[r2SCAN+rVV10] polar o-phase (Pca21) HfO2 (101) film with 8 layers of metal ions and vacuum on both sides, polar axis c, with 3 HCl taken up on each face per 36 Å² cell (remark: not checked against measurements; it may have no barrier to the lower form; only metastable): mean bond length of Cl bound to 1 cation (at the polarization's negative face) = 2.46 Å, mean Bader charge of Cl bound to 1 cation (at the polarization's negative face) = -0.66 e, mean cation–Cl bond length for 2-coordinate Cl on the negatively polarized surface = 2.57 Å, average Bader charge of Cl bonded to 2 cations at the negative polar face = -0.66 e, mean cation–O bond length for 3-coordinate O on the negatively polarized surface = 2.09 Å, average Bader charge of O bonded to 3 cations at the negative polar face = -1.30 e